Calculated properties

α-cristobalite SiO2(101) with 4.9 single silanols per nm², reaction O-WCl4* + GeH4 → O-WHCl3* + GeH3Cl (ligand swap with a co-reactant; following O-H* + WCl5 → O-WCl4* + HCl; the grafted W is bonded to one O and one OH of the surface), 1.63 nm² cell
functional: r2SCAN+rVV10
length of the new W-H bond in the product: 1.68 Å